Calculated properties

Na3MoO4Cl in P4/nmm by r2SCAN -> formation energy -2.21 eV/atom
CaNpO4 in C2/m by r2SCAN -> formation energy -3.23 eV/atom
KBaScGe2O7 in Cc by PBEsol -> formation energy -2.42 eV/atom
Be2ZrTe4 in R-3m by r²SCAN+rVV10 -> formation energy -0.60 eV/atom